TM run on Zn2Pd2Zr, (100)-cut slab, film thickness ~11 Å, plane indexed on the ordered lattice, Au replacing the outermost Pd atoms finished: D(E) averaged from about 0.2 eV below to about 0.2 eV above EF = 0.694 states/eV per atom
r2SCAN meta-GGA run on Sn2Ni4Sr, (101)-cut slab, thickness t ≈ 8 Å finished: D(E) averaged from about 0.2 eV below to about 0.2 eV above EF = 0.710 states/eV per atom
DFT (PBEsol) run on InPt2Y, (010)-cut slab, film thickness ~9 Å, plane indexed on the ordered lattice, Al replacing the outermost In atoms finished: D(E) averaged from about 0.2 eV below to about 0.2 eV above EF = 0.489 states/eV per atom
HSE06 hybrid DFT run on Ti4AuIn3 in P4/mmm, (110) surface, 6.2 Å film finished: D(E) averaged from about 0.2 eV below to about 0.2 eV above EF = 0.733 states/eV per atom